GGA-PBEsol predicts that S substituting for N (next to 3 Hf and 3 Zr) in Hf3ZrC3N in Cm (1 in 6) (remark: doubtful: it relaxed to a cell whose proportions differ from the given one's by over 8%) has an electronic density of states near the Fermi level (within about 0.4 eV) of 0.182 states/eV per atom.

r²SCAN predicts that neutral antisite Co on the Ti sublattice in Ti4Co7Si6 in Im-3m, No. 229 (supercell size: 34 atoms) has a mean outward relaxation of the nearest neighbours around the defect of -0.032 Å and a maximum host-atom displacement Δr_max of 0.080 Å.

HSE06 gives F substituting for O (6-fold site) in BaTi2Nb2O6 in Cmmm, No. 65 (1/18 substitution) a substitution energy of -0.59 eV.

mBEEF gives Mn substituting for Nb in fergusonite yttrium niobate in C2/c, No. 15 (1/4 substitution) a total magnetic moment per cell of 2 Bohr magnetons and a maximum local spin moment of 1.717 Bohr magnetons.

GGA-PBEsol predicts that a film with its surfaces parallel to the (001) planes of Ti3Zn2O (~8 Å thick, indexed on the ordered crystal's axes, outermost Ti replaced by Hf) has a mean nearest-neighbour (NN) spacing of 2.179 Å, a vertical height h between the lowest and highest atoms of 7.902 Å and a distance from a substituent to the closest unsubstituted atom of the slab of 1.981 Å.

r²SCAN predicts that the (110) surface of Nb5Mo4 in I4/mmm, No. 139 (13.6 Å thick film) has a surface formation energy of 2.59 J m-2.

GGA-PBEsol predicts that As substituting for O (site 6 of 7) in Zn2SeMoO7 in P21, No. 4 (1/28 substitution) (remark: doubtful) has a theoretical widest band gap in the vicinity of the Fermi level of 1.282 eV.

vdW-DF-cx gives Sb substituting for Te (site 3 of 3) in 1T'-TaTe2 in C2/m (1 in 18) (remark: doubtful: it includes the strain energy of another functional's geometry) a substitution energy of 0.84 eV.

PET-OMat-S (machine-learned potential) predicts that As substituting for N (site 4 of 4) in Mg2SnSiN4 in P21, No. 4 (1/16 substitution) has a substitution energy of 2.32 eV.

HSE03 gives the (010) surface of CsCl2 in C2/m (9.4 Å film) an electron affinity χ of 3.80 eV.

r²SCAN predicts that Bi substituting for Zn in Ca5ZnO6 in C2/m, No. 12 (1/4 substitution) has a substitution energy of 3.34 eV.

r²SCAN predicts that ordered In0.5Al0.5S in I4/mcm, No. 140 has a formation enthalpy of -1.03 eV per atom.

rVV10 predicts that the (11-20) surface of TaSnSe2 in P-6m2, No. 187 (10.2 Å thick film) has a theoretical E_gap of 0.00 eV.

optB88-vdW predicts that Nb substituting for Ti in TiRhCu4 in F-43m, No. 216 (1/4 substitution) (remark: doubtful: it includes the strain energy of another functional's geometry) has a substitution energy of 0.34 eV.

TM gives titanium ditelluride in P63mc, No. 186 an electronic density of states near the Fermi level (within about 0.2 eV) of 0.480 states/eV per atom.

HSE06 predicts that the (010) surface of IrPdSi2 in Pmc21, No. 26 (12.1 Å thick film) (remark: doubtful) has a work function of 4.34 eV.